Simulation summary

Within HSE06, a substitutional germanium impurity at the phosphorus site (GeP) (6-fold site) in HfSrP<sub>2</sub> (R3m) (1 out of 14) is found to have a density of states within about 0.4 eV of the Fermi level of 0.173 states/eV per atom.
Within HSE06, a substitutional zirconium impurity at the titanium site (ZrTi) in ordered Hf<sub>0.5</sub>Ti<sub>0.5</sub>CuGe<sub>2</sub> (P4mm) (1 out of 4) is found to have a density of states within about 0.4 eV of the Fermi level of 0.336 states/eV per atom.
A substitutional platinum impurity at the palladium site (PtPd) in Cu<sub>4</sub>PdTa (F-43m) (1 out of 4) was studied in r2SCAN+SOC, where its density of states within about 0.4 eV of the Fermi level equals 0.439 states/eV per atom.
Within AM05, Cd substituting for In (site 2 of 2) in SrLa5In4 (P4/mmm) (1 in 16) is found to have a density of states within about 0.4 eV of the Fermi level of 1.072 states/eV per atom.
Zn3Al2Sn3N8 (Pm) was studied in LDA, where its density of states within about 0.4 eV of the Fermi level equals 0.112 states/eV per atom.
Nb2As3 (C2/m) was studied in r2SCAN, where its density of states within about 0.4 eV of the Fermi level equals 0.498 states/eV per atom.
Rh3Sn (Fmmm) was studied in LDA, where its density of states within about 0.4 eV of the Fermi level equals 1.104 states/eV per atom.
Within PBEsol, Zn<sub>5</sub>Ag<sub>2</sub>Ru (Fmmm) (remark: doubtful) is found to have a density of states within about 0.4 eV of the Fermi level of 0.369 states/eV per atom.
Within LDA, ScIn3Ti2Zn2N2 (Fmmm) is found to have a density of states within about 0.4 eV of the Fermi level of 0.672 states/eV per atom.
PdCoP (P4/nmm) was studied in r2SCAN, where its density of states within about 0.4 eV of the Fermi level equals 0.284 states/eV per atom.
Within PBEsol, a substitutional platinum impurity at the iridium site (PtIr) in Ir<sub>4</sub>TaMg<sub>3</sub> (P4/mmm) (1 out of 16) is found to have a density of states within about 0.4 eV of the Fermi level of 0.232 states/eV per atom.
A substitutional zinc impurity at the silicon site (ZnSi) in Rh<sub>5</sub>Ge<sub>2</sub>Si (Pbam) (1 out of 4) was studied in r2SCAN, where its density of states within about 0.4 eV of the Fermi level equals 0.521 states/eV per atom.
MnSe (manganese(II) selenide) (P4/nmm) was studied in rVV10, where its density of states within about 0.4 eV of the Fermi level equals 0.155 states/eV per atom and its largest spin moment on one atom equals 3.643 μB.
Within PBEsol, Au substituting for Ru in NbRuNiAl (F-43m) (1 in 8) is found to have a density of states within about 0.4 eV of the Fermi level of 0.884 states/eV per atom.
A neutral vacant aluminum site (VAl) (6-fold site) in Al<sub>5</sub>NiLa<sub>3</sub> (P31m) (simulation box of 27 atoms) was studied in AM05, where its density of states within about 0.4 eV of the Fermi level equals 0.696 states/eV per atom.
Within PBEsol, a neutral vacant indium site (VIn) in InRh<sub>2</sub>P (Pmmn) (simulation box of 32 atoms) is found to have a density of states within about 0.4 eV of the Fermi level of 0.362 states/eV per atom.